{"compound": "anatase phase of TiO2", "system": "C2/c phase, (112) film, biaxial strain of +3%", "method": "DFT (PBEsol)", "remark": "not checked against measurements", "lowest zone-center optical phonon (24-atom cell, no LO-TO splitting) [cm-1]": 75, "highest zone-center optical phonon (24-atom cell, no LO-TO splitting) [cm-1]": 784}
{"compound": "free-standing (101) slab of polar orthorhombic (Pca21) HfO2 with 8 cation layers", "system": "bulk P along [001], 3 surface oxygen per face per 36 Å² cell replaced, each by 2 fluorine atoms", "method": "r²SCAN+rVV10", "remark": "not checked against measurements; it may have no barrier to the lower form; only metastable", "mean bond length of F bound to 3 cations (inside the film) [Å]": 2.25, "mean Bader charge of F bound to 3 cations (inside the film) [e]": -0.79, "mean bond length of F bound to 4 cations (inside the film) [Å]": 2.38, "mean Bader charge of F bound to 4 cations (inside the film) [e]": -0.80}
{"compound": "transition state in the aqueous cleavage of the Hf-O bond of Hf(OH)3-OHf(OH)3 (a cluster model of HfO2) by OH⁻", "system": "1 further explicit water, etchant at 1 mol/L, hydrolysis; at this point: Hf-O breaks", "method": "ωB97M-V/SMD//B3LYP-D4", "Hf-O Wiberg bond order (bond to the leaving group)": 0.05, "intrinsic atomic orbital charge on the central Hf [e]": 1.83, "intrinsic atomic orbital charge on the leaving O [e]": -0.89}
{"compound": "tetragonal P42/nmc HfO2 with Sr substituting 9.38% of the cation sites and charge-compensating vacancies on 4.69% of the O sites", "system": "unstressed, disorder represented by a single Hf29Sr3O61 quasirandom cell", "method": "DFT (LDA)", "remark": "not checked against measurements; the tetragonal cell is distorted, and is tetragonal only on average", "mean optical permittivity": 4.98}